Calculated properties

crystal & system & method & remark & X-ray absorption cross-section σ at O K-edge peak 1 of 4 [Mb] & O K-edge XAS peak cross-section (peak 2 of 4) [Mb] & oxygen K-edge X-ray absorption cross section at peak 3 of 4 [Mb] & O K-edge XAS intensity at the top of peak 4 of 4 (as a cross section) [Mb] \\
\hline
InGaZnO$_4$ (amorphous) & O atom (neighbours Ga at 1.85 Å (which has 4 O), In at 2.09 Å (5 O), In at 2.23 Å (5 O); 2.83 Å from the defect) at an O vacancy (charge +2; the missing O was bonded to 3 In and 1 Ga; nearest metals In at 2.2 Å, Ga at 2.2 Å, In at 2.4 Å, In at 2.9 Å and Zn at 3.5 Å), broadened by 1 eV, energy scale aligned to the experimental peak of ZnO & r2SCAN with a full core hole & not checked against measurements; a learned potential made the glass & 1.00 & 0.85 & 0.67 & 0.33 \\